Q: What does DFT (r2SCAN) give for wurtzite ZnO with Ca on 25% of the cation sites ((0001) film at 0% biaxial strain, one quasi-random Zn36Ca12O48 cell, single domain) (remark: not checked against measurements)?
A: The stress-form piezoelectric constant (e33) is 1.76 C/m2, the stress-form piezoelectric constant (e31) is -0.62 C/m2, the stress-form piezoelectric constant (e15) is -0.43 C/m2 and the e31,f is -1.91 C/m2.

Task: estimate the DFT (PBEsol) result for wurtzite Al0.67Sc0.33N doped with Ge (18.8% of cation sites), charge-compensated by cation vacancies (6.25% of cation sites) (0 GPa, Al20Sc16Ge9N48 quasirandom supercell, single configuration, one polar domain) (remark: not checked against measurements).
Answer: stress-form piezoelectric constant (e33) 2.65 C/m2, stress-form piezoelectric constant (e31) -0.52 C/m2, stress-form piezoelectric constant (e15) -0.23 C/m2 and e31,f -2.16 C/m2

Task: estimate the r²SCAN+rVV10 result for Nd-doped polar orthorhombic HfO2 (Pca2₁) with Nd on 6.25% of cation sites and charge-compensating vacancies on 1.56% of O sites (ε_biax = +2%, (001) film, one Hf30Nd2O63 SQS, monodomain, axes: 1 long, 3 along P (P = 0 in fluorite)) (remark: not checked against measurements).
Answer: stress-form piezoelectric constant (e33) -2.12 C/m2, stress-form piezoelectric constant (e31) -2.99 C/m2, stress-form piezoelectric constant (e32) -1.89 C/m2, stress-form piezoelectric constant (e15) -0.63 C/m2 and stress-form piezoelectric constant (e24) 0.37 C/m2

Task: estimate the DFT (r2SCAN) result for Sr-doped polar orthorhombic Hf0.5Zr0.5O2 (Pca2₁) with Sr on 3.12% of cation sites and charge-compensating vacancies on 1.56% of O sites (ε_biax = -2%, (111) film, one Zr16Hf15SrO63 SQS, monodomain, axes: 1 long, 3 along P (P = 0 in fluorite)) (remark: not checked against measurements).
Answer: stress-form piezoelectric constant (e33) -1.77 C/m2, stress-form piezoelectric constant (e31) -1.33 C/m2, stress-form piezoelectric constant (e32) -1.88 C/m2, stress-form piezoelectric constant (e15) -0.19 C/m2 and stress-form piezoelectric constant (e24) 0.66 C/m2

Task: estimate the DFT (r2SCAN) result for polar orthorhombic (Pca21) Hf0.5Zr0.5O2 with Ga on 6.25% of the cation sites and compensating vacancies on 1.56% of the O sites ((001) film at -1% biaxial strain, one quasi-random Hf15Zr15Ga2O63 cell, single domain, axis 1 the long one and 3 along the polarization as counted from fluorite) (remark: not checked against measurements).
Answer: stress-form piezoelectric constant (e33) -0.77 C/m2, stress-form piezoelectric constant (e31) -1.24 C/m2, stress-form piezoelectric constant (e32) -1.56 C/m2, stress-form piezoelectric constant (e15) -0.15 C/m2 and stress-form piezoelectric constant (e24) 0.93 C/m2

Task: estimate the DFT (PBEsol) result for wurtzite Al0.67Sc0.33N with 16.7% B on the cation sublattice ((0001) monodomain film, in-plane biaxial strain 0%, a single quasi-random Al24Sc16B8N48 configuration) (remark: not checked against measurements).
Answer: stress-form piezoelectric constant (e33) 2.71 C/m2, stress-form piezoelectric constant (e31) -0.70 C/m2, stress-form piezoelectric constant (e15) -0.20 C/m2 and e31,f -2.55 C/m2

Q: What does DFT (PBEsol) give for layer-ordered wurtzite AlN with Y on 8.33% of cation sites, all in every second (0001) cation layer (variable-cell relaxation to zero stress, Al44Y4N48 supercell, single-domain state) (remark: not checked against measurements)?
A: The stress-form piezoelectric constant (e33) is 1.69 C/m2, the stress-form piezoelectric constant (e31) is -0.66 C/m2, the stress-form piezoelectric constant (e15) is -0.38 C/m2 and the e31,f is -1.27 C/m2.

Task: estimate the DFT (PBEsol) result for polar o-phase ZrO2:Ge (12.5% of cations) with the Ge atoms clustered on neighbouring sites (σ = 0, Zr28Ge4O64 simulation cell, monodomain, direction 1 = longest axis, direction 3 = +P defined from the fluorite structure) (remark: not checked against measurements).
Answer: stress-form piezoelectric constant (e33) -1.86 C/m2, stress-form piezoelectric constant (e31) -1.74 C/m2, stress-form piezoelectric constant (e32) -1.74 C/m2, stress-form piezoelectric constant (e15) -0.37 C/m2 and stress-form piezoelectric constant (e24) 0.71 C/m2

Task: estimate the r²SCAN+rVV10 result for wurtzite GaN with 8.33% B on the cation sublattice ((0001) monodomain film, in-plane biaxial strain -1%, a single quasi-random Ga44B4N48 configuration) (remark: not checked against measurements).
Answer: stress-form piezoelectric constant (e33) 0.43 C/m2, stress-form piezoelectric constant (e31) -0.49 C/m2, stress-form piezoelectric constant (e15) -0.33 C/m2 and e31,f -0.60 C/m2

Q: What does DFT (PBEsol) give for wurtzite Al0.67Sc0.33N with 16.7% Ga on the cation sublattice ((0001) monodomain film, in-plane biaxial strain +2%, a single quasi-random Al24Sc16Ga8N48 configuration) (remark: not checked against measurements)?
A: The stress-form piezoelectric constant (e33) is 3.27 C/m2, the stress-form piezoelectric constant (e31) is -0.69 C/m2, the stress-form piezoelectric constant (e15) is -0.14 C/m2 and the e31,f is -3.36 C/m2.

Task: estimate the DFT (r2SCAN) result for wurtzite ZnO with 33.3% Mg on the cation sublattice (0 GPa, Zn32Mg16O48 quasirandom supercell, single configuration, one polar domain) (remark: not checked against measurements).
Answer: stress-form piezoelectric constant (e33) 1.39 C/m2, stress-form piezoelectric constant (e31) -0.63 C/m2, stress-form piezoelectric constant (e15) -0.46 C/m2 and e31,f -1.37 C/m2

Q: What does r²SCAN+rVV10 give for wurtzite GaN with Mg on 8.33% of the cation sites and Hf on 8.33% of the cation sites ((0001) film at 0% biaxial strain, one quasi-random Ga40Mg4Hf4N48 cell, single domain) (remark: not checked against measurements)?
A: The stress-form piezoelectric constant (e33) is 1.25 C/m2, the stress-form piezoelectric constant (e31) is -0.50 C/m2, the stress-form piezoelectric constant (e15) is -0.30 C/m2 and the e31,f is -0.91 C/m2.

Q: What does hybrid DFT (HSE06) give for wurtzite Al0.67Sc0.33N alloyed with Be at 8.33% of the metal sites and O at 8.33% of the non-metal sites (0 GPa, Al28Sc16Be4N44O4 quasirandom supercell, single configuration, one polar domain) (remark: not checked against measurements; functionals disagree widely)?
A: The stress-form piezoelectric constant (e33) is 2.51 C/m2.

Task: estimate the DFT (r2SCAN) result for (Zn, Si)-codoped w-GaN with Zn on 8.33% and Si on 8.33% of cation sites ((0001) monodomain film, in-plane biaxial strain +2%, a single quasi-random Ga40Zn4Si4N48 configuration) (remark: not checked against measurements).
Answer: stress-form piezoelectric constant (e33) 0.93 C/m2, stress-form piezoelectric constant (e31) -0.20 C/m2, stress-form piezoelectric constant (e15) -0.16 C/m2 and e31,f -0.43 C/m2

Task: estimate the DFT (PBEsol) result for (B, La)-codoped w-AlN with B on 4.17% and La on 4.17% of cation sites (0 GPa, Al44B2La2N48 quasirandom supercell, single configuration, one polar domain) (remark: not checked against measurements).
Answer: stress-form piezoelectric constant (e33) 1.64 C/m2, stress-form piezoelectric constant (e31) -0.61 C/m2, stress-form piezoelectric constant (e15) -0.44 C/m2 and e31,f -1.14 C/m2

Task: estimate the r²SCAN+rVV10 result for wurtzite Al0.75Sc0.25N with Ge on 12.5% of the cation sites and compensating vacancies on 4.17% of the cation sites (stress-free, one quasi-random Al28Sc12Ge6N48 cell, single domain) (remark: not checked against measurements).
Answer: stress-form piezoelectric constant (e33) 2.14 C/m2, stress-form piezoelectric constant (e31) -0.48 C/m2, stress-form piezoelectric constant (e15) -0.27 C/m2 and e31,f -1.44 C/m2

Task: estimate the hybrid DFT (HSE06) result for (Sr, Hf)-codoped w-GaN with Sr on 12.5% and Hf on 12.5% of cation sites (0 GPa, Ga36Sr6Hf6N48 quasirandom supercell, single configuration, one polar domain) (remark: not checked against measurements).
Answer: stress-form piezoelectric constant (e33) 0.92 C/m2, stress-form piezoelectric constant (e31) -0.40 C/m2, stress-form piezoelectric constant (e15) -0.27 C/m2 and e31,f -0.76 C/m2

Task: estimate the hybrid DFT (HSE06) result for (Mg, W)-codoped w-GaN with Mg on 37.5% and W on 12.5% of cation sites (0 GPa, Ga24Mg18W6N48 quasirandom supercell, single configuration, one polar domain) (remark: not checked against measurements).
Answer: stress-form piezoelectric constant (e33) 1.43 C/m2, stress-form piezoelectric constant (e31) -0.25 C/m2, stress-form piezoelectric constant (e15) -0.19 C/m2 and e31,f -0.89 C/m2

Task: estimate the DFT (PBEsol) result for (Li, B)-codoped w-ZnO with Li on 4.17% and B on 4.17% of cation sites (0 GPa, Zn44Li2B2O48 quasirandom supercell, single configuration, one polar domain) (remark: not checked against measurements).
Answer: stress-form piezoelectric constant (e33) 1.19 C/m2, stress-form piezoelectric constant (e31) -0.61 C/m2, stress-form piezoelectric constant (e15) -0.48 C/m2 and e31,f -1.18 C/m2

Task: estimate the DFT-LDA result for Pca21-phase HfO2 doped with 12.5% Al and 6.25% Ti (cation-site basis) and containing 3.12% compensating O vacancies (O-site basis) (no applied stress, random alloy modelled by one Hf26Al4Ti2O62 SQS, single-domain, axis convention: 1 the longest axis, 3 parallel to P on the fluorite-referenced branch) (remark: not checked against measurements).
Answer: stress-form piezoelectric constant (e33) -2.84 C/m2, stress-form piezoelectric constant (e31) -2.36 C/m2, stress-form piezoelectric constant (e32) -2.42 C/m2, stress-form piezoelectric constant (e15) -0.18 C/m2 and stress-form piezoelectric constant (e24) 0.61 C/m2

Task: estimate the DFT-LDA result for wurtzite GaN with Mg on 16.7% of the cation sites and Si on 16.7% of the cation sites ((0001) film at -2% biaxial strain, one quasi-random Ga32Mg8Si8N48 cell, single domain) (remark: not checked against measurements).
Answer: stress-form piezoelectric constant (e33) 0.70 C/m2, stress-form piezoelectric constant (e31) -0.66 C/m2, stress-form piezoelectric constant (e15) -0.45 C/m2 and e31,f -0.85 C/m2

Q: What does r²SCAN+rVV10 give for wurtzite Ga0.75Sc0.25N with 8.33% Al on the cation sublattice (0 GPa, Ga32Sc12Al4N48 quasirandom supercell, single configuration, one polar domain) (remark: not checked against measurements)?
A: The stress-form piezoelectric constant (e33) is 1.60 C/m2, the stress-form piezoelectric constant (e31) is -0.55 C/m2, the stress-form piezoelectric constant (e15) is -0.27 C/m2 and the e31,f is -1.28 C/m2.

Task: estimate the DFT (PBEsol) result for wurtzite AlN with 16.7% Lu on the cation sublattice ((0001) monodomain film, in-plane biaxial strain +1%, a single quasi-random Al40Lu8N48 configuration) (remark: not checked against measurements).
Answer: stress-form piezoelectric constant (e33) 2.20 C/m2, stress-form piezoelectric constant (e31) -0.69 C/m2, stress-form piezoelectric constant (e15) -0.26 C/m2 and e31,f -1.76 C/m2

Task: estimate the hybrid DFT (HSE06) result for wurtzite AlN with Y on 16.7% of the cation sites, with the dopants confined to every second basal plane (stress-free, Al40Y8N48 cell, single domain) (remark: not checked against measurements).
Answer: stress-form piezoelectric constant (e33) 1.63 C/m2, stress-form piezoelectric constant (e31) -0.59 C/m2, stress-form piezoelectric constant (e15) -0.40 C/m2 and e31,f -1.24 C/m2

Task: estimate the DFT (r2SCAN) result for vacancy-compensated Mg-doped wurtzite AlN (Mg on 6.25% of cation sites, vacancies on 2.08% of N sites) (0 GPa, Al45Mg3N47 quasirandom supercell, single configuration, one polar domain) (remark: not checked against measurements).
Answer: stress-form piezoelectric constant (e33) 1.57 C/m2, stress-form piezoelectric constant (e31) -0.55 C/m2, stress-form piezoelectric constant (e15) -0.32 C/m2 and e31,f -1.03 C/m2

Q: What does hybrid DFT (HSE06) give for Mn-doped polar orthorhombic HfO2 (Pca2₁) with Mn on 9.38% of cation sites and charge-compensating vacancies on 4.69% of O sites (no applied stress, random alloy modelled by one Hf29Mn3O61 SQS, single-domain, axis convention: 1 the longest axis, 3 parallel to P on the fluorite-referenced branch) (remark: not checked against measurements; the polar phase is strongly distorted)?
A: The stress-form piezoelectric constant (e33) is 0.71 C/m2, the stress-form piezoelectric constant (e31) is 0.62 C/m2, the stress-form piezoelectric constant (e32) is -0.47 C/m2, the stress-form piezoelectric constant (e15) is -0.11 C/m2 and the stress-form piezoelectric constant (e24) is 0.79 C/m2.

Task: estimate the DFT (r2SCAN) result for polar orthorhombic (Pca21) ZrO2 with La on 6.25% of the cation sites and W on 3.12% of the cation sites (stress-free, one quasi-random Zr29La2WO64 cell, single domain, axis 1 the long one and 3 along the polarization as counted from fluorite) (remark: not checked against measurements).
Answer: stress-form piezoelectric constant (e33) -1.68 C/m2, stress-form piezoelectric constant (e31) -2.45 C/m2, stress-form piezoelectric constant (e32) -1.99 C/m2, stress-form piezoelectric constant (e15) -0.39 C/m2 and stress-form piezoelectric constant (e24) 0.66 C/m2

Q: What does r²SCAN+rVV10 give for Pca2₁ ZrO2 (coherently strained (111) film, +3% biaxial, single ferroelectric domain, 1-axis long, 3-axis parallel to the fluorite-referenced polarization) (remark: not checked against measurements)?
A: The stress-form piezoelectric constant (e33) is -2.03 C/m2, the stress-form piezoelectric constant (e31) is -3.58 C/m2, the stress-form piezoelectric constant (e32) is -2.71 C/m2, the stress-form piezoelectric constant (e15) is -0.47 C/m2 and the stress-form piezoelectric constant (e24) is 0.86 C/m2.

Q: What does DFT-LDA give for wurtzite Al0.67Sc0.33N with Zn on 4.17% of the cation sites and O on 4.17% of the anion sites (stress-free, one quasi-random Al30Sc16Zn2N46O2 cell, single domain) (remark: not checked against measurements)?
A: The stress-form piezoelectric constant (e33) is 3.25 C/m2, the stress-form piezoelectric constant (e31) is -0.83 C/m2, the stress-form piezoelectric constant (e15) is -0.25 C/m2 and the e31,f is -3.45 C/m2.

Task: estimate the r²SCAN+rVV10 result for wurtzite Al0.67Sc0.33N with 16.7% La on the cation sublattice ((0001) monodomain film, in-plane biaxial strain -1%, a single quasi-random Al24Sc16La8N48 configuration) (remark: not checked against measurements).
Answer: stress-form piezoelectric constant (e33) 1.89 C/m2, stress-form piezoelectric constant (e31) -0.77 C/m2, stress-form piezoelectric constant (e15) -0.60 C/m2 and e31,f -1.82 C/m2

Q: What does DFT-LDA give for vacancy-compensated Zn-doped wurtzite GaN (Zn on 12.5% of cation sites, vacancies on 4.17% of N sites) (0 GPa, Ga42Zn6N46 quasirandom supercell, single configuration, one polar domain) (remark: not checked against measurements)?
A: The stress-form piezoelectric constant (e33) is 0.81 C/m2, the stress-form piezoelectric constant (e31) is -0.47 C/m2, the stress-form piezoelectric constant (e15) is -0.32 C/m2 and the e31,f is -0.69 C/m2.

Task: estimate the hybrid DFT (HSE06) result for wurtzite AlN with Mg and Zr substituting for 25% and 25% of all cations, respectively, and occupying entire [0001] cation columns (variable-cell relaxation to zero stress, Al24Mg12Zr12N48 supercell, single-domain state) (remark: not checked against measurements).
Answer: stress-form piezoelectric constant (e33) 2.82 C/m2, stress-form piezoelectric constant (e31) -0.79 C/m2, stress-form piezoelectric constant (e15) -0.21 C/m2 and e31,f -2.42 C/m2